{"compound": "Sr3GeO5", "space_group": "P-43m, no. 215", "method": "DFT-r2SCAN", "average Bader volume per Sr atom [Å3]": 18.2, "average Bader volume per Ge atom [Å3]": 8.3, "average Bader volume per O atom [Å3]": 17.2}
{"compound": "YbBeH4", "space_group": "C2/c, no. 15", "method": "DFT-r2SCAN", "ωp [eV]": 0.68, "root-mean-square Fermi velocity [×10⁵ m/s]": 1.40, "ρ0λ product [×10⁻¹⁶ Ω m²]": 188, "minimum plasma energy ħω_p [eV]": 0.57, "plasma frequency along the direction where it is highest [eV]": 0.86, "best-axis ρλ [×10⁻¹⁶ Ω m²]": 136}